Calculations on Ti4GaAl3 (Pmmm) (+0.5% biaxial strain in the (010) plane) with MACE-MPA-0 (machine-learned potential) yield a volume of 16.1 Å³ per atom.
Calculations on Mg₂Cd₄S₃Se₃ (#156) (under 8 GPa) with HSE06@PBE yield a calculated band gap of 2.12 eV.